orthorhombic SrCaMg2Ag4 (Pmm2), +2.4% isotropic strain within the (010) plane by PET-MAD-S 1.6 (machine-learned potential) -> E_strain 5.397 meV/atom, average in-plane stress (σ_xx + σ_yy)/2 (tensile > 0) 1.468 GPa
tetragonal Sr2Rh2GeSi (P4mm), -3% isotropic strain within the (001) plane by DFT-PBEsol (remark: doubtful) -> E_strain 17.91 meV/atom